Simulation summary

InAs (F-43m), APB on (110), hole-doped to 2×10²⁰ free carriers/cm³, after lateral sliding from ideal registry
functional: HSE06 on r²SCAN geometries
remark: not checked against measurements; the cell has little or no gap
fault energy per unit area: 405 mJ/m²

gaseous ZrH2, name: zirconium dihydride
functional: B2GP-PLYP-D3(BJ)//ωB97X-D3(BJ)
remark: not checked against measurements
vertical ionization potential: 7.02 eV
IP_ad: 6.96 eV

Cl on O's site in amorphous Ga-Zn oxide (Ga:Zn = 1:5), at an O site originally bonded to Ga at 1.82 Å, Ga at 1.84 Å, Zn at 1.98 Å
functional: HSE06
remark: a learned potential made the glass; not checked against measurements; one site in one model; the ion has left its site, so it's more like an interstitial near a neutral vacancy
(+1/−1) defect level below the bottom of the conduction band: 0.21 eV

an O vacancy with added NH near the interface of amorphous HfO2 on amorphous In3GaZn2O8, 0.5 Å into the amorphous In3GaZn2O8 from interface 1
functional: HSE06
remark: one site in one model; the passivant doesn't stay bonded at the defect
total spin magnetisation in charge state +4: 2 Bohr magnetons
peak single-atom spin from Hirshfeld population analysis, on N, in the +4 charge state: 1.04 Bohr magnetons

clean Mo(110), reaction Mo(NMe2)4 → C8H23MoN4* + H* (by C-H scission; Mo(NMe2)4 = tetrakis(dimethylamido)molybdenum), 1.12 nm² surface unit cell
functional: rev-vdW-DF2//r²SCAN+rVV10
remark: r2SCAN+rVV10 missed its lab check on barriers; other bonds change too
energy of the transition state with respect to the separated reactants: -3.54 eV

electron-impact ion-pair formation of Ge⁺ and S⁻ from gas-phase GeS
functional: PBE0-D3(BJ)//ωB97X-D3(BJ)
remark: not checked against measurements
0 K thermochemical threshold energy: 11.31 eV

SiF adsorbed on the Ru (0001) facet
functional: rev-vdW-DF2
remark: this method missed its lab check
E_form (ref. HF(g), SiH₄(g), H₂(g)): -2.90 eV

3C-SiC, Cu_Si defect, charge-state-specific ground-state geometry
functional: r2SCAN
remark: not checked against measurements
triply degenerate eigenvalue of the elastic dipole tensor (q = 0, > 0 for dilatation of the crystal): 4.3 eV

clean TiN(100) surface, reaction BuCCH → C6H9* + H* (by C-H scission, on the surface's metal atoms; BuCCH = 1-hexyne), 1.16 nm² periodic slab, gas held at 10 Pa
functional: transition-state theory on rev-vdW-DF2//r²SCAN+rVV10
remark: this method missed its lab check on sticking probabilities
Ea(from adsorbed state, 250 °C) in the Arrhenius rate law: 1.00 eV
log10(k/s⁻¹) from the adsorbed state at 250 °C: 4.4
log10 of the back-reaction rate constant in s⁻¹ at 250 °C: 7.9
decadic logarithm of the reaction probability per incident molecule at 250 °C: -7.3

InN (P6₃mc), substitutional Sb solute on the N site at the (0001) growth fault (I1), in the q = 0 charge state
functional: r2SCAN
antimony Bader net charge at the nearest site to the fault plane: -0.74 e
shortest interatomic distance from Sb at the site adjacent to the fault plane (closest site): 2.62 Å
Bader charge on Sb in the bulk-like region far from the fault: -0.76 e
nearest-neighbor distance of Sb far from the fault: 2.619 Å
relaxation volume far from the fault: 26.0 Å^3

low-density non-crystalline InGaZnO₄ (mass density 5.24 g/cm³), Zn atom (neighbours O at 1.89, 1.93, 2.16 and 2.24 Å; nearest metal Ga at 2.70 Å; 2.95 Å from the defect) at an O vacancy (charge +2; the missing O was bonded to 1 In, 1 Ga and 1 Zn; nearest metals In at 2.5 Å, Zn at 2.7 Å, Ga at 2.8 Å, Zn at 3.0 Å and In at 3.1 Å)
functional: LAK on r²SCAN geometries
remark: such values missed their lab check; a learned potential made the glass
zinc-67 quadrupolar coupling C_Q: -34.7 MHz
electric field gradient asymmetry parameter: 0.79

second transition state in the aqueous oxidation of the Si-Ge bond of Si(OSiH3)3-GeH3 (a cluster model of SiGe under its native oxide) by peracetic acid, 3 further explicit waters, etchant at 1 mol/L, multistep oxidation; at this point: Ge-O forms, Si-Ge breaks, O-O breaks and 2 H transfers
functional: ωB97M-V/SMD//B3LYP-D4
Wiberg bond order (WBO) of the silicon–germanium bond to the leaving group: 0.71
q_IAO(central Si): 1.58 e
leaving-germanium IAO charge: 0.16 e

scission of AlH₃F* into AlH₃* and F* on γ-TiAl(110) terminated by Al
functional: RPBE//rev-vdW-DF2
remark: this method puts whole depositions too far uphill; a bond is so stretched that an adsorbate may be little more than its pieces
surface reaction energy ΔE, each adsorbate in its own cell: 0.74 eV

alpha-cristobalite SiO₂ (101) surface carrying 4.9 × 10¹⁴ single silanols/cm², band of the O-H stretch of hydrogen-bonded OH bonded to Si (the lower in wavenumber of 2 such; one mode per cell) at the reacting site after the step O-H* + Hf(OMe)4 → O-Hf(OMe)3* + MeOH, 1.6 nm² supercell
functional: PBEsol
remark: the product may have lower forms
average length of the stretching bonds: 1.008 Å

zirconium–tellurium neutral-atom pair in isolation, ΔE = E_pair − ΣE_atom, lowest electronic state identified
functional: scalar-relativistic LDA
remark: not checked against measurements
interaction energy ΔE_int at 0.8 Å: 602.7 eV
interaction energy ΔE_int at 0.9 Å: 377.5 eV
interaction energy ΔE_int at 1 Å: 246.8 eV
interaction energy ΔE_int at 1.1 Å: 165.5 eV
interaction energy ΔE_int at 1.2 Å: 112.0 eV
interaction energy ΔE_int at 1.3 Å: 75.59 eV

gas-phase reaction Pb(NMe2)4 → Pb(NMe2)3 + NMe2
functional: ωB97M-V//PBE0-D3(BJ)
remark: not checked against measurements
BDE_298: 103.7 kJ mol⁻¹
reaction Gibbs free energy at 298 K and 1 bar: 42 kJ mol⁻¹
reaction Gibbs free energy at 500 K and 1 bar: -3 kJ mol⁻¹
reaction Gibbs free energy at 700 K and 1 bar: -48 kJ mol⁻¹

ordered Hf₀.₅Zr₀.₅O₂ (Pc), (Y_Hf + Hᵢ) complex, polar orthorhombic phase, Hf and Zr in alternate (001) planes, charge 0, C1 symmetry, local vibrational mode: the highest of 2, mainly a stretch of O-H
functional: HSE06 at r²SCAN's lattice
harmonic vibrational wavenumber: 3661 cm-1

substitutional N at the O site in a-InGaZnO with In:Ga:Zn = 5:1:3, O site, originally CN = 4 with r(Zn–O) = 1.91, 1.98 Å and r(In–O) = 2.16, 2.23 Å
functional: DD-PBE0
remark: a learned potential made the glass; not checked against measurements, and a related check on crystals missed; a single hole may be bound too weakly; one site in one model
effective Hubbard correlation energy U of the defect: -0.67 eV

reaction Al(CH3CH(CH2)CH3)2(N(CH3)2)* → Al(CH3CH(CH2)CH3)(N(CH3)2)* + CH3CH(CH2)CH3* on Al-terminated Al3Ta(110)
functional: optB88-vdW//rev-vdW-DF2
remark: this method puts whole depositions too far uphill
surface reaction energy ΔE, each adsorbate in its own cell: -0.09 eV

zinc-blende GaAs (F-43m), Li on Ga's site
functional: DD-RSH-CAM
nearest-neighbour Li–As distance, charge state -1: 2.38 Å
Li off-site displacement, q = -1: 0.15 Å
nearest-neighbour Li–As distance, charge state -2: 2.36 Å
Li off-site displacement, q = -2: 0.13 Å

bare RuAl(110), surface Ru atom (bonded to H, 6 Al and 4 Ru; level with the adsorbate-free surface's top heavy atom) beside reacted HCOOH (split into CHO2 (on Al and Ru) and H (on Ru)), coverage 1.00 per nm²
functional: r²SCAN ΔSCF on r²SCAN+rVV10 geometries
remark: its lab check passed, but had no case like this; other products may be lower
ΔEB(Ru 3d5/2) relative to the substrate line: -0.07 eV
ΔBE_initial(Ru 3d5/2) vs. substrate peak: 0.06 eV
final-state term of ΔEB(Ru 3d5/2) relative to the substrate peak: -0.13 eV

reaction AlH(iPr-amd)* → Al(iPr-amd)* + H* on Al-terminated θ-CuAl2(001), iPr-amd: N,N'-diisopropylacetamidinate
functional: RPBE//rev-vdW-DF2
remark: the top lies below the separated reactants or products
barrier height from the adsorbed reactant to the transition state: -0.27 eV

gas-phase electron-impact dissociative ionization e + Ru(CO)₂(NH₃) → Ru(CO)(NH₃)⁺ + CO + 2e
functional: r²SCAN-D4//ωB97X-D3(BJ)
remark: not checked against measurements; a ground state's spin is unsure
0 K thermochemical threshold energy: 9.06 eV

In-Ga-Zn oxide (amorphous, 1:1:4 metal atomic ratio), Zn atom (bonded to 4 O; 3.95 Å from the defect) at an O vacancy (charge +2; the missing O was bonded to 1 In and 3 Zn; nearest metals In at 2.0 Å, Zn at 2.4 Å, Zn at 2.4 Å, Zn at 2.5 Å and Zn at 3.1 Å)
functional: r2SCAN
remark: such values missed their lab check; a learned potential made the glass
zinc-67 quadrupolar coupling C_Q: -24.3 MHz
electric field gradient asymmetry parameter: 0.60

amorphous InGaO_x (In/Ga = 1/1), O atom (bonded to 3 Ga; 3.85 Å from the defect) at interstitial H (charge -1; as H on metal; nearest metals Ga at 1.7 Å, Ga at 2.2 Å, In at 2.3 Å, In at 2.9 Å and Ga at 3.1 Å)
functional: HSE06 on r²SCAN geometries
remark: such values missed their lab check; a learned potential made the glass; usually not the lowest form at this charge; includes a lasting rearrangement of the glass
nuclear quadrupole coupling constant C_Q of ¹⁷O: 5.14 MHz

gas-phase dissociative ionization e⁻ + Si(SiMe3)Cl3 → SiCl3⁺ + SiMe3 + 2 e⁻
functional: ωB97M-V//ωB97X-D3(BJ)
remark: not checked against measurements
0 K thermochemical threshold energy: 11.42 eV

C (Fd-3m), I on C's site, charge +1
functional: PBEsol
remark: from a small supercell, whose images affect the defect strongly
I-C bond length (3 nearest C atoms): 1.93 Å
I–C distance (4th nearest C atom): 1.97 Å

O-deficient site (V_O) with 2 H added, close to the a-Al₂O₃/a-InGa₃Zn₂O₈ interface, a-InGa₃Zn₂O₈ side of interface 1, d = 2.6 Å
functional: HISS
remark: one site in one model; includes a wider rearrangement of the stack; a lower structure may be missing; the passivant doesn't stay bonded at the defect; an unsure charge correction; its depth differs with its charge; not checked against measurements
energy required to remove 2 H as free atoms, with EF at the VBM of amorphous InGa₃Zn₂O₈: 12.09 eV
Eb relative to 2 free H atoms (positive if bound), EF at midgap of a-InGa₃Zn₂O₈: 8.28 eV

platinum atom replacing tungsten in a free-standing 2H-WSe₂ monolayer
functional: rev-vdW-DF2
remark: a lower bound, as the guest's own compounds aren't counted; not checked against measurements
formation energy of the neutral defect, W-rich, relative to face-centred cubic Pt: 3.56 eV
formation energy of the neutral defect, Se-rich, relative to face-centred cubic Pt: 2.08 eV

amorphous HfO₂ with 6.7 OH/nm², reaction Ta(NMe2)5 → Ta(NMe2)4* + NMe2* (with one of the surface's OH pulled off it and onto the Ta, so that the unit has no bond to the surface; Ta(NMe2)5 = pentakis(dimethylamido)tantalum), 1.19 nm² surface unit cell
functional: r²SCAN+rVV10
remark: this method missed its lab check on barriers; a lower, reacted state exists; one patch of a glass that a learned potential made
reaction barrier from the adsorbed state: 1.03 eV

calcium-doped HfO₂ in the polar Pca2_1 phase, Ca on 3.12% of cation sites with compensating V_O on 1.56% of O sites, (001) film, -3% epitaxial strain, one Hf₃₁CaO₆₃ SQS supercell
functional: r²SCAN+rVV10
average Z*_Born(Ca): 2.58 e
average Z*_Born(Hf): 5.18 e
average Z*_Born(O): -2.59 e

wurtzite GaN (P63mc), vacancy of Ga next to interstitial H, charge -1, C1 but nearly Cs symmetry, local vibrational mode: the 3rd highest of 4, a bend or wag of H across its bond to N
functional: r2SCAN
mode kinetic energy fraction on the defect H: 0.88
mode kinetic energy fraction on N at 1.03 Å from the defect's H: 0.10
vibration angle of the defect's H atom with respect to the c-axis: 38 °